Calculated properties

compound & symmetry & case & theory & DOS near E$_F$ (about ±0.4 eV) [states/eV per atom] \\
\hline
ZrTa$_4$C$_5$ & I4/m, no. 87 & neutral vacant carbon site (next to 4 Ta and 2 Zr), supercell of 30 atoms & vdW-DF-cx & 0.326 \\